DFT results

La2MnCoSi6 (space group Amm2), -1.5% biaxial strain in the (001) plane; DFT (r2SCAN); lowest optical phonon at the zone centre (negative if imaginary) 106.5 cm⁻¹